Calculated properties

compound  symmetry  case  theory  result
tetragonal TiH2  -  -  PBEsol  in-plane ρλ product 15.72 10⁻¹⁶ Ω m²; ρ_0 × λ (∥ c) 13.47 10⁻¹⁶ Ω m²
W  -  -2% (001) biaxial strain  PBEsol  in-plane ρλ product 7.244 10⁻¹⁶ Ω m²; ρ_0 × λ (∥ c) 7.460 10⁻¹⁶ Ω m²; energy relative to the unstrained structure 23.94 meV per atom; ⟨σ_∥⟩ (tension positive) -12.88 GPa
Cu  -  +2.25% (001) biaxial strain  PBE  in-plane ρλ product 6.792 10⁻¹⁶ Ω m²; ρ_0 × λ (∥ c) 6.965 10⁻¹⁶ Ω m²; energy relative to the unstrained structure 2.662 meV per atom; ⟨σ_∥⟩ (tension positive) 1.606 GPa
tetragonal Ta2Mo2CN  I-4m2  -  PBEsol  in-plane ρλ product 12.67 10⁻¹⁶ Ω m²; ρ_0 × λ (∥ c) 11.50 10⁻¹⁶ Ω m²; Poisson's ratio (Voigt–Reuss–Hill average) 0.264; longitudinal sound speed in the polycrystalline material 6.219 km s⁻¹; speed of sound (shear waves, polycrystal) 3.520 km s⁻¹; Debye temperature from elastic wave velocities 501.4 K
hcp Mg  -  -  PBE  in-plane ρλ product 9.815 10⁻¹⁶ Ω m²; ρ_0 × λ (∥ c) 8.805 10⁻¹⁶ Ω m²
cubic Ta  Im-3m  +2% (001) biaxial strain  optB88-vdW  in-plane ρλ product 4.392 10⁻¹⁶ Ω m²; ρ_0 × λ (∥ c) 3.971 10⁻¹⁶ Ω m²; energy relative to the unstrained structure 8.986 meV per atom; ⟨σ_∥⟩ (tension positive) 3.807 GPa
β′-CuZn  -  -2% (111) biaxial strain  PBEsol  in-plane ρλ product 6.948 10⁻¹⁶ Ω m²; ρ_0 × λ (∥ c) 7.021 10⁻¹⁶ Ω m²; energy relative to the unstrained structure 9.161 meV per atom; ⟨σ_∥⟩ (tension positive) -6.505 GPa
WC-type MoC  -  P = 5 GPa  PBEsol  in-plane ρλ product 14.95 10⁻¹⁶ Ω m²; ρ_0 × λ (∥ c) 18.20 10⁻¹⁶ Ω m²